Simulation summary

red copper oxide (space group Pn-3m), substitutional chlorine on the oxygen site, net spin 0 μB at charge +1 and 1 μB at charge 0 | HISS (remark: it has rearranged away from the named sites; one charge is never the lowest (negative U); such values missed their lab check) | Franck-Condon photoionization energy for electron release from charge 0: 2.05 eV | photon energy of vertical emission on hole capture at charge 0, if radiative: 0.80 eV
Pd segregant at the O-terminated Rh(111)/SiO₂(0001) coincidence interface (SiO₂ as α-quartz), substituting on the most compressed Rh site, one solute atom per 0.81 nm², matched at 13:4 surface cells, rotated by 13.9°, SiO2 strained by -1.5% and -1.5% | r²SCAN (remark: not checked against measurements; an idealized interface, with no sites tried inside the SiO2) | dopant or impurity segregation energy, bulk Rh substitutional site as zero (negative if trapped): -0.02 eV
N diffusion along the coincident-site Ir(111)/TaN(0001) heterointerface (Ta-terminated, WC-type TaN), matched at 16:13 surface cells, rotated by 13.9°, TaN strained by 2.7% and 2.7% | RPBE (remark: the same calculation in r2SCAN missed its lab check; an idealized interface) | Q ∥ [-101] (incl. any defect formation): 1.64 eV | Q ∥ [1-21] (incl. any defect formation): 1.64 eV | activation energy difference relative to bulk diffusion, along the easiest direction: -0.36 eV | lowest grain-boundary diffusion activation energy relative to bulk, including the segregation energy: -3.20 eV
AlSb (space group F-43m), Cl on Sb's site, neutral, Cl relaxed off the site, like an interstitial beside a vacancy, 1e20 defects/cm³ | r²SCAN + T-matrix and Boltzmann transport (remark: this method missed its lab check) | LTC at room temperature with a 20 nm boundary MFP: 3.65 W m-1 K-1 | LTC at room temperature with a 100 nm boundary MFP: 6.36 W m-1 K-1 | LTC at room temperature with a 1000 nm boundary MFP: 10.2 W m-1 K-1